Simulation summary

With GGA-PBEsol, we obtain for TiVC2 [P4/mmm] (remark: doubtful: it includes the strain energy of another functional's geometry) a total energy with respect to the R$\bar{3}$m-ordered phase of 25.03 meV atom⁻¹.
Calculations on a 2D slab of molybdenum(IV) telluride (MoTe$_{2}$) (+1.2% biaxial strain in its plane) with GGA-PBE yield a computed smallest direct gap of 0.991 eV.
Calculations on HfZrGe$_{2}$O$_{8}$ [Pm] with MACE-MPA-0 (machine-learned potential) yield a lowest zone-center optical phonon frequency (negative if imaginary) of 92.99 cm^-1.
Calculations on rhombohedral KNbO3 [R3m] (+2% biaxial strain in the (0001) plane, other dimensions held) with GGA-PBEsol yield a strain-induced change in total energy of 10.46 meV atom⁻¹ and an avg. in-plane stress (+ = tension) of 6.140 GPa.